Task: estimate the hybrid DFT (HSE06) result for a neutral N vacancy in ZrMo2N3 [P63/mcm] (36-atom cell).
Answer: DOS within ~0.4 eV of E$_{F}$ 0.367 states/eV per atom

Task: estimate the PET-OMat-S (machine-learned potential) result for the V$_{\mathrm{Te}}^{0}$ defect (site 2 of 6) in HgCd$_{5}$Te$_{6}$ [P1] (24-atom simulation cell, with respect to the elemental phases).
Answer: ΔE$_{f}$ 1.53 eV

Q: What does DFT (r2SCAN) give for InZnY$_{2}$(110) surface [Fm-3m] (7.7-Å-thick slab)?
A: The average nearest-neighbor distance ⟨d$_{NN}$⟩ is 3.124 Å, the geometric slab thickness excluding atomic radii is 5.428 Å and the shortest nearest-neighbor distance is 3.064 Å.

Task: estimate the DFT (PBEsol) result for the F$_{\mathrm{i}}^{0}$ defect in In$_{3}$Sc$_{5}$N$_{8}$ [Cmmm] (32-atom simulation cell, with respect to the elemental phases).
Answer: ΔE$_{f}$ 1.40 eV

Task: estimate the DFT (r2SCAN) result for Fe$_{3}$Y$_{2}$Si(10-10) surface [P6$_{3}$/mmc] (4.4-Å-thick slab).
Answer: DOS within ~0.2 eV of E$_{F}$ 0.816 states/eV per atom and near-E$_{F}$ spin polarization -37.98 %

Q: What does DFT (r2SCAN) give for La2IrPd [P4/mmm]?
A: The lattice parameter a is 3.610 Å and the unit-cell edge length c is 7.325 Å.

Task: estimate the DFT (LDA) result for Al$_{4}$YMg(100) surface [Immm] (8.9-Å-thick slab).
Answer: workfunction 4.23 eV

Task: estimate the HISS result for MoZn$_{3}$N$_{4}$ [Pmn2$_{1}$].
Answer: calculated widest band gap in the vicinity of the Fermi level 3.911 eV and calculated occupied-unoccupied gap 3.911 eV

Q: What does PBEsol+SOC give for the Rh$_{\mathrm{Y}}^{0}$ defect in NiRhScY [F-43m] (32-atom simulation cell, with respect to the elemental phases)?
A: The ΔE$_{f}$ is 1.28 eV.

Q: What does MACE-MPA-0 (machine-learned potential) give for the Mn$_{\mathrm{Fe}}$ defect in IrFeYSi$_{2}$ [I-4m2] (substituted fraction x = 1/5)?
A: The ΔE$_{sub}$ is 0.12 eV.

Q: What does PET-OMAD-S (machine-learned potential) give for In$_{2}$Mg [P-62m]?
A: The E$_{form}$ is -0.05 eV/atom.

Task: estimate the DFT (r2SCAN) result for the Si$_{\mathrm{Ga}}$ defect (next to 8 Ga and 4 Nb) in Ga$_{6}$NbTi [P4/mmm] (substituted fraction x = 1/24).
Answer: ΔE$_{sub}$ 0.36 eV

Task: estimate the r²SCAN+D3(BJ)-ATM result for the (11-20) surface of InAl3As2Sb2 [R3m] (8.5 Å film).
Answer: EA 4.01 eV

Task: estimate the DFT (r2SCAN) result for the V$_{\mathrm{Zr}}^{0}$ defect (next to 1 N) in Nb$_{2}$Zr$_{2}$CN [P4mm] (24-atom host supercell).
Answer: average outward movement of the atoms coordinating the defect site 0.014 Å and max. displacement of host atoms 0.112 Å

Task: estimate the hybrid DFT (HSE06) result for the Pd$_{\mathrm{Pt}}$ defect (site 3 of 4) in BiPt$_{9}$Sc$_{2}$ [P4/mmm] (substituted fraction x = 1/18).
Answer: DOS within ~0.4 eV of E$_{F}$ 0.388 states/eV per atom

Q: What does HISS give for GeSi$_{3}$C$_{3}$Sn(010) surface [Amm2] (17.2-Å-thick slab)?
A: The calculated band gap is 0.00 eV.

Q: What does DFT (r2SCAN) give for B$_{4}$NP$_{2}$As [Cm]?
A: The volume is 11.1 Å³/atom.

Task: estimate the DFT (r2SCAN) result for the (100) surface of IrB [P4/nmm] (12.8 Å film).
Answer: workfunction 5.05 eV

Q: What does HISS give for ZnNi$_{8}$Co$_{2}$(100) surface [C2/m] (6.1-Å-thick slab) (remark: doubtful: the cells may be in different spin or electronic states, so their differences needn't come from the stated change)?
A: The magnetic moment is 1.01 μB per atom.

Task: estimate the r²SCAN-L result for Co$_{2}$PtFe$_{2}$Mn [P2/m].
Answer: magnetic moment 2.29 μB per atom

Q: What does PET-OMAD-S (machine-learned potential) give for the Al$_{\mathrm{Ir}}^{0}$ defect in Al$_{3}$IrHf$_{2}$ [P6$_{3}$/mmc] (36-atom simulation cell, with respect to the elemental phases)?
A: The ΔE$_{f}$ is 1.75 eV.

Q: What does r²SCAN+D3(BJ) give for the V$_{\mathrm{Ta}}^{0}$ defect in Ta$_{2}$BaNaO$_{6}$ [Cmmm] (30-atom host supercell)?
A: The DOS within ~0.4 eV of E$_{F}$ is 0.598 states/eV per atom.

Task: estimate the DFT (r2SCAN) result for the Al$_{\mathrm{Ga}}$ defect in GaCu$_{7}$Si$_{2}$ [I4/mmm] (substituted fraction x = 1/5).
Answer: DOS within ~0.4 eV of E$_{F}$ 0.294 states/eV per atom

Q: What does vdW-DF3-opt1 give for RuMoNb$_{2}$ [P4/mmm]?
A: The DOS within ~0.4 eV of E$_{F}$ is 0.584 states/eV per atom.

Q: What does DFT (LDA) give for V$_{2}$BiYO$_{8}$(100) surface [I-4m2] (10.8-Å-thick slab)?
A: The EA is 4.80 eV.

Task: estimate the DFT (LDA) result for the V$_{\mathrm{Al}}^{0}$ defect (13-fold site) in Al$_{3}$Co [Cmcm] (24-atom host supercell).
Answer: DOS within ~0.4 eV of E$_{F}$ 0.418 states/eV per atom

Task: estimate the DFT (PBEsol) result for the (010) surface of InAu2SnBi [C2/m] (4.4 Å film).
Answer: average nearest-neighbor distance ⟨d$_{NN}$⟩ 2.748 Å, geometric slab thickness excluding atomic radii 5.695 Å and shortest nearest-neighbor distance 2.716 Å

Task: estimate the BEEF-vdW result for PbTe$_{2}$(001) surface [Pnnm] (9.5-Å-thick slab).
Answer: ionization energy 4.61 eV

Task: estimate the hybrid DFT (HSE06) result for the Sn$_{\mathrm{Si}}$ defect (site 1 of 6) in Ni$_{2}$PdSi$_{3}$ [P4mm] (substituted fraction x = 1/24) (remark: doubtful: it includes the strain energy of another functional's geometry).
Answer: ΔE$_{sub}$ 1.20 eV

Q: What does HSE06+D3 give for a 2D slab of In$_{4}$S$_{2}$Se$_{3}$Te [Pm] (1-layer) (remark: doubtful)?
A: The EA is 5.33 eV.

Q: What does hybrid DFT (HSE06) give for a 2D slab of Si$_{2}$Se [Cmcm] (3 ML)?
A: The calculated band gap is 0.60 eV.

Task: estimate the DFT (LDA) result for MgCd2Hg2Te5 [Imm2] (remark: doubtful: it includes the strain energy of another functional's geometry).
Answer: E$_{form}$ -0.35 eV/atom